crystal & system & functional & remark & E$_{TS}$ − E$_{IS}$, with the adsorbed state as initial state (IS) [eV] \\
\hline
bare Co(0001) slab & reaction MoCl5 → MoCl5* (between the inhibitors) at a full inhibitor layer of ethanol (bound by EtOH → C2H5O* + ½ H2; 5.4 per nm²), 1.47 nm² cell & optB88-vdW//r²SCAN+rVV10 & not checked against measurements; its electronic state is in doubt; the adsorbed precursor is ionized, so this holds only at about one per cell; the inhibitors move aside, over an unknown barrier; the top may be a constrained point on the way into the layer & 0.49 \\